Calculated properties

[LDA] Ga₂AlP₃(11-20) in P3m1, #156, 5.8 Å thick film: ionization potential = 5.67 eV
[vdW-DF-C09] Ni2Cu5 in C2/m, (100) surface, 8.2 Å film: density of states within about 0.2 eV of the Fermi energy = 0.673 states/eV per atom
[LDA] SnGeS₄ in I4₁/a, #88, freestanding sheet, 3-layer-thick film: ionization potential = 5.92 eV
[PBEsol] ScInO₃ in R3c, #161: C33 = 230.2 GPa, C44 = 71.50 GPa, Poisson's ratio (Voigt–Reuss–Hill average) = 0.322, longitudinal acoustic velocity (polycrystalline average) = 6.886 km/s, shear sound speed (polycrystalline) = 3.526 km/s, Debye characteristic temperature from elastic data = 512.1 K